First-principles data

Formula & Theory & Result \\
\hline
Ga for Si in plane 2 (site 2, with 1 Ti and 4 Si as neighbours) at a contact of amorphous Ti0.50Si0.50 on Si, sample 7 & r2SCAN (VASP, relaxed) & segregation energy from the bulk -0.788 eV; shift of the electron barrier 0.114 eV; volume added by the dopant -1.24 Å³ \\
a (10-11) grain boundary in Ru with S for its roomy atom & LDA (SIESTA, unrelaxed, minimal basis) & specific resistance 0.4801 fΩ m² \\